First-principles data

Calculations on a substitutional magnesium impurity at the gallium site next to a substitutional calcium impurity at the gallium site in wurtzite gallium nitride (charge 0, spin 1, about C1 symmetry, nucleus: Ca with 4 N at 2.19 to 2.27 Å, part of the defect, 2.23 Å from the atom with the most spin) with HSE (remark: the isotropic part lacks core polarization) yield a principal ⁴³Ca hyperfine value (smallest in size) of -15.8 MHz, a principal ⁴³Ca hyperfine value (middle in size) of -21.7 MHz and a principal ⁴³Ca hyperfine value (largest in size) of -28.2 MHz.